formula, method, distance from the tantalum atom to its nearest molybdenum neighbor [angstrom]
substitutional Ta at the Mo site 4.6 Å below the Si-terminated (10-11) surface of hexagonal MoSi2, rev-vdW-DF2, 3.15